{"formula": "4H-SiC", "case": "Ca(Si) defect, 4H polytype, charge -1, spin 1/2, on the quasi-cubic site of Si, about Cs symmetry, nucleus: Si with 4 C at 1.86 to 1.90 Å, 1.86 Å from the atom with the most spin, mean of 3 alike", "xc": "HSE06 hybrid DFT", "remark": "the isotropic part lacks core polarization", "²⁹Si isotropic hyperfine coupling constant [MHz]": 28.3, "anisotropic part b of the silicon-29 hyperfine interaction (where A∥ = a + 2b) [MHz]": 0.44}
{"formula": "amorphous In-Ga-Zn oxide (In:Ga:Zn = 5:1:6)", "case": "Zn atom (neighbours O at 1.88, 1.94 and 1.96 Å; nearest metal Zn at 2.86 Å; 1.74 Å from the defect) at an O vacancy with one H 4.0 Å away (charge 0; as H on metal; the missing O was bonded to 4 Zn; the metals nearest to the vacant site are Zn at 1.7 Å, Zn at 1.9 Å, Zn at 2.0 Å, In at 2.5 Å and Zn at 3.2 Å)", "xc": "LAK on r2SCAN geometries", "remark": "a learned potential made the glass; it may ionize in a larger cell; this form is never the stable one in HSE06", "integrated s spin density within the atom's PAW sphere [electrons]": 0.028, "α minus β p-electron population in the atom's PAW sphere [electrons]": 0.036, "d-orbital spin population in the atom's PAW sphere [electrons]": 0.011}
{"formula": "polar orthorhombic (Pca21) ZrO2 with Zn on 3.12% of the cation sites and compensating vacancies on 1.56% of the O sites", "case": "(001) film at -2% biaxial strain, one quasi-random Zr31ZnO63 cell, uniform polarization reversal with the polar and spacer layers swapping roles", "xc": "r2SCAN+rVV10", "average relative displacement of anions and cations on polarization reversal [Å]": 0.582, "mean effective charge of an anion over its switching displacement [e]": -2.05}
{"formula": "amorphous gallium zinc oxide with an atomic Ga:Zn ratio of 2:1", "case": "Ga atom (bonded to 4 O; 3.73 Å from the defect) (the lower in coupling of 2 such) at an O vacancy holding one H (charge -1; as H on metal; the missing O was bonded to 3 Ga; nearest metals Ga at 1.6 Å, Ga at 1.7 Å, Ga at 2.2 Å, Zn at 3.3 Å and Ga at 3.5 Å)", "xc": "LAK on r2SCAN geometries", "remark": "such values missed their lab check; a learned potential made the glass; metals trap two of the electrons", "⁷¹Ga quadrupole coupling constant (C_Q) [MHz]": -12.7}
{"formula": "a-InGaZnO4 with 6.9 surface OH sites per nm²", "case": "band of the scissor of CH2 bonded to C and O (3 modes per cell) at the reacting site after the step O-H* + Si(OEt)4 → O-Si(OEt)3* + EtOH, cell area 1.2 nm²", "xc": "r2SCAN+rVV10", "remark": "not checked against measurements; one small patch, and a learned potential made the glass; the product may have lower forms", "out-of-plane IR intensity per cell [km/mol]": 3.0}
{"formula": "amorphous indium zinc oxide with an atomic In:Zn ratio of 5:1", "case": "Zn atom (bonded to 4 O; 3.06 Å from the defect) at an O vacancy holding one H (charge +1; as H on metal; the missing O was bonded to 3 In; nearest metals In at 2.1 Å, In at 2.3 Å, In at 2.4 Å, Zn at 3.1 Å and In at 3.8 Å)", "xc": "r2SCAN meta-GGA", "remark": "not checked against measurements; a learned potential made the glass; without the cell's charged background, about 0.2 eV higher per unit of positive charge; with the core hole its sign may differ", "initial-state Zn 1s binding energy relative to the average for zinc in the defect-free film [eV]": 0.18, "defect-induced initial-state shift in the Zn 1s binding energy of the same atom [eV]": 0.07}
{"formula": "a-In–Ga–Zn–O with cation ratio In:Ga:Zn = 2:1:2", "case": "O atom (bonded to 1 In, 1 Ga and 2 Zn; 3.06 Å from the defect) at an O vacancy (charge 0; the missing O was bonded to 2 In and 1 Ga; nearest metals In at 1.5 Å, In at 2.0 Å, Ga at 2.1 Å, Ga at 3.2 Å and Zn at 3.4 Å)", "xc": "HSE06 on r2SCAN geometries", "remark": "such values missed their lab check; a learned potential made the glass", "NQCC C_Q for ¹⁷O [MHz]": 3.05}
{"formula": "perovskite CaTiO3:Sr,Hf (2 Sr_Ca + 2 Hf_Ti per 8 f.u.)", "case": "one SQS realization, σ = 0, space group Cc", "xc": "r2SCAN+rVV10", "remark": "not checked against measurements", "average bond length dav of Sr [Å]": 2.664, "shortest Sr–X bond (X = any bonded atom) [Å]": 2.545, "effective number of nearest neighbors around Sr": 9.7, "maximum atomic displacement of Sr relative to its ideal position [Å]": 0.20, "average bond length dav of Ca [Å]": 2.477, "shortest Ca–X bond (X = any bonded atom) [Å]": 2.310}